First-principles data

Crystal; Space group; System; Theory; Remark; Hf-177 isotropic HFCC [MHz]; ¹⁷⁷Hf anisotropic hyperfine parameter b (A∥ = a + 2b) [MHz]
monoclinic HfO2; P21/c; Nb on Hf's site next to Sn on Hf's site, charge -2, spin 1/2, about C1 symmetry, nucleus: Hf with 7 O at 2.05 to 2.23 Å, 3.39 Å from the atom with the most spin; hybrid DFT (HSE06); "hardly checked against measurements for such a metal; the isotropic part lacks core polarization"; 15.5; 0.33
theta-aluminum oxide; -; Hf_Al–V_Al complex, charge -1, spin 1/2, on the Al site with 4 O at a mean 1.77 Å and the Al site with 6 O at a mean 1.93 Å, about Cs symmetry, nucleus: Hf with 6 O at 1.98 to 2.17 Å, part of the defect, 6.58 Å from the atom with the most spin; r2SCAN on HSE06 geometries; the isotropic part lacks core polarization; -0.03; 0.01
ordered Hf0.5Zr0.5O2; Pc, No. 7; La_Zr–La_Zr complex, polar orthorhombic phase, Hf and Zr in alternate (001) planes, charge -1, spin 1/2, about C1 symmetry, nucleus: Hf with 7 O at 1.98 to 2.30 Å, 3.97 Å from the atom with the most spin; hybrid DFT (HSE06); "this charge is never the stable one; the isotropic part lacks core polarization"; 14.9; 4.92
hafnon (hafnium silicate); -; Al_Si–H_i complex, charge -1, spin 1/2, about C1 symmetry, nucleus: Hf with 8 O at 2.11 to 2.27 Å, 4.17 Å from the atom with the most spin; PBEsol on HSE06 geometries; "this charge is never the stable one; the isotropic part lacks core polarization"; 14.1; 1.02